First-principles data

1. RuLaCa2O6 [P-1], at the lattice parameters of Ba2LaRuO6: DFT-r2SCAN average nearest-neighbor distance ⟨dNN⟩ 2.146 angstrom, mean distance d_avg of the 12 nearest atoms from the Ca site 3.005 angstrom
2. InGaPSb [Pmm2], +3% uniaxial strain along [100], other dimensions held: DFT-HSE06 average nearest-neighbor distance ⟨dNN⟩ 2.591 angstrom, shortest Sb–X distance (X in the first shell) 2.641 angstrom, longest center-to-vertex distance in the Sb coordination polyhedron 2.795 angstrom
3. pyrochlore lutetium titanate [Fd-3m], (001) in-plane biaxial strain of +1%, no out-of-plane cell relaxation: DFT-r2SCAN average nearest-neighbor distance ⟨dNN⟩ 2.019 angstrom, shortest O–X distance (X in the first shell) 1.958 angstrom, longest center-to-vertex distance in the O coordination polyhedron 2.179 angstrom
4. Co3Ni [Pm-3m], at the lattice parameters of MoCo3: DFT-r2SCAN average nearest-neighbor distance ⟨dNN⟩ 2.519 angstrom, mean distance d_avg of the 12 nearest atoms from the Ni site 2.519 angstrom
5. In2Al3P5 [I-4m2], on the lattice of In2Al3As5: DFT-r2SCAN average nearest-neighbor distance ⟨dNN⟩ 2.502 angstrom, mean distance d_avg of the 4 nearest atoms from the P site 2.533 angstrom
6. GaZnScSi [Pmmm], at the lattice parameters of ScZnGaAl: DFT-r2SCAN average nearest-neighbor distance ⟨dNN⟩ 2.844 angstrom, mean distance d_avg of the 12 nearest atoms from the Si site 2.861 angstrom
7. D019 Co3W [P6_3/mmc], (0001) in-plane biaxial strain of -3%, no out-of-plane cell relaxation: DFT-r2SCAN average nearest-neighbor distance ⟨dNN⟩ 2.403 angstrom, shortest W–X distance (X in the first shell) 2.451 angstrom, longest center-to-vertex distance in the W coordination polyhedron 2.516 angstrom
8. As2SSe2 [R-3m], (0001) in-plane biaxial strain of -2.25%, no out-of-plane cell relaxation: rev-vdW-DF2 average nearest-neighbor distance ⟨dNN⟩ 2.622 angstrom, shortest Se–X distance (X in the first shell) 2.605 angstrom, longest center-to-vertex distance in the Se coordination polyhedron 2.605 angstrom
9. In4Cu2Ni [R-3m], (0001) in-plane biaxial strain of +3%, no out-of-plane cell relaxation: DFT-r2SCAN average nearest-neighbor distance ⟨dNN⟩ 2.593 angstrom, shortest Cu–X distance (X in the first shell) 2.420 angstrom, longest center-to-vertex distance in the Cu coordination polyhedron 2.868 angstrom
10. Zn5CdSe6 [P3m1], at the lattice parameters of MgZn5Se6: DFT-r2SCAN average nearest-neighbor distance ⟨dNN⟩ 2.453 angstrom, mean distance d_avg of the 4 nearest atoms from the Cd site 2.591 angstrom
11. CuAgPtHf [I-4m2], at the lattice parameters of HfPtPdCu: DFT-PBEsol average nearest-neighbor distance ⟨dNN⟩ 2.763 angstrom, mean distance d_avg of the 12 nearest atoms from the Ag site 2.774 angstrom
12. monoclinic arsenic tritelluride, (001) in-plane biaxial strain of +2%, no out-of-plane cell relaxation: HSE06+D3 average nearest-neighbor distance ⟨dNN⟩ 2.683 angstrom, shortest Te–X distance (X in the first shell) 2.620 angstrom, longest center-to-vertex distance in the Te coordination polyhedron 3.320 angstrom
13. LiRuSb2O6 [R3], on the lattice of LiRuBi2O6: DFT-PBEsol average nearest-neighbor distance ⟨dNN⟩ 2.039 angstrom, mean distance d_avg of the 6 nearest atoms from the Sb site 2.235 angstrom
14. Pb2GeSi7 [R3m], at the lattice parameters of Sn2GeSi7: DFT-r2SCAN average nearest-neighbor distance ⟨dNN⟩ 2.400 angstrom, mean distance d_avg of the 4 nearest atoms from the Pb site 2.570 angstrom
15. Zn2Ta [Immm], at the lattice parameters of TaPd2: DFT-r2SCAN average nearest-neighbor distance ⟨dNN⟩ 2.734 angstrom, mean distance d_avg of the 12 nearest atoms from the Zn site 2.798 angstrom
16. AlPd [Pmmn], at the lattice parameters of NiAl: DFT-PBEsol average nearest-neighbor distance ⟨dNN⟩ 2.446 angstrom, mean distance d_avg of the 12 nearest atoms from the Pd site 2.602 angstrom
17. SnNbTiC [P-3m1], at the lattice parameters of TiNbGaC: DFT-r2SCAN average nearest-neighbor distance ⟨dNN⟩ 2.301 angstrom, mean distance d_avg of the 12 nearest atoms from the Sn site 2.981 angstrom
18. WRu [Pmma], on the lattice of WPt: DFT-PBEsol average nearest-neighbor distance ⟨dNN⟩ 2.714 angstrom, mean distance d_avg of the 12 nearest atoms from the Ru site 2.776 angstrom
19. ZnHgMg2Te4 [Pmm2], (100) in-plane biaxial strain of +1.6%, no out-of-plane cell relaxation: DFT-r2SCAN average nearest-neighbor distance ⟨dNN⟩ 2.763 angstrom, shortest Mg–X distance (X in the first shell) 2.816 angstrom, longest center-to-vertex distance in the Mg coordination polyhedron 2.832 angstrom
20. CuCaGeSi2 [I4mm], at the lattice parameters of CaPtGeSi2: DFT-r2SCAN average nearest-neighbor distance ⟨dNN⟩ 2.574 angstrom, mean distance d_avg of the 5 nearest atoms from the Cu site 2.415 angstrom
21. MnBaCs2Br6 [P-3m1], at the lattice parameters of Cs2SrMnBr6: DFT-HSE06 average nearest-neighbor distance ⟨dNN⟩ 2.953 angstrom, mean distance d_avg of the 6 nearest atoms from the Ba site 3.121 angstrom
22. InGaScP3 [P63mc], on the lattice of InGaAlP3: DFT-r2SCAN average nearest-neighbor distance ⟨dNN⟩ 2.397 angstrom, mean distance d_avg of the 4 nearest atoms from the Sc site 2.475 angstrom
23. GaSc4N5 [I4/m], at the lattice parameters of Sc4InN5: DFT-HSE06 average nearest-neighbor distance ⟨dNN⟩ 2.245 angstrom, mean distance d_avg of the 6 nearest atoms from the Ga site 2.250 angstrom
24. hafnia [P4_2/nmc], ε = +4.5% along [001], all other strain components zero: DFT-HSE06 average nearest-neighbor distance ⟨dNN⟩ 2.038 angstrom, shortest O–X distance (X in the first shell) 2.038 angstrom, longest center-to-vertex distance in the O coordination polyhedron 2.038 angstrom
25. Al4PAs2Sb [P-4m2], at the lattice parameters of Ga4PAs2Sb: DFT-r2SCAN average nearest-neighbor distance ⟨dNN⟩ 2.458 angstrom, mean distance d_avg of the 4 nearest atoms from the Al site 2.483 angstrom
26. K2AlTlI6 [R3], on the lattice of K2ScTlI6: DFT-r2SCAN average nearest-neighbor distance ⟨dNN⟩ 3.025 angstrom, mean distance d_avg of the 6 nearest atoms from the Al site 2.806 angstrom
27. zinc-blende beryllium sulfide [F-43m], (111) in-plane biaxial strain of +2%, no out-of-plane cell relaxation: DFT-r2SCAN average nearest-neighbor distance ⟨dNN⟩ 2.119 angstrom, shortest Be–X distance (X in the first shell) 2.119 angstrom, longest center-to-vertex distance in the Be coordination polyhedron 2.145 angstrom
28. Au2BaO4 [I4_1/a], ε = +2.4% along [001], all other strain components zero: DFT-r2SCAN average nearest-neighbor distance ⟨dNN⟩ 2.126 angstrom, shortest Ba–X distance (X in the first shell) 2.768 angstrom, longest center-to-vertex distance in the Ba coordination polyhedron 2.830 angstrom
29. InCu2LaO4 [P-3m1], (0001) in-plane biaxial strain of +3%, no out-of-plane cell relaxation: DFT-HSE06 average nearest-neighbor distance ⟨dNN⟩ 1.970 angstrom, shortest Cu–X distance (X in the first shell) 1.832 angstrom, longest center-to-vertex distance in the Cu coordination polyhedron 1.841 angstrom
30. In3AlAs4 [R3m], on the lattice of In3AlP4: DFT-r2SCAN average nearest-neighbor distance ⟨dNN⟩ 2.485 angstrom, mean distance d_avg of the 4 nearest atoms from the As site 2.513 angstrom
31. Al5Rh3 [P4mm], at the lattice parameters of Ag3Al5: DFT-r2SCAN average nearest-neighbor distance ⟨dNN⟩ 2.633 angstrom, mean distance d_avg of the 12 nearest atoms from the Rh site 2.746 angstrom
32. AlRuBa2O6 [Fm-3m], applied [110]–[001] shear of +1.5%: DFT-HSE06 (remark: not the ground state) average nearest-neighbor distance ⟨dNN⟩ 2.126 angstrom, shortest Ba–X distance (X in the first shell) 2.766 angstrom, longest center-to-vertex distance in the Ba coordination polyhedron 2.796 angstrom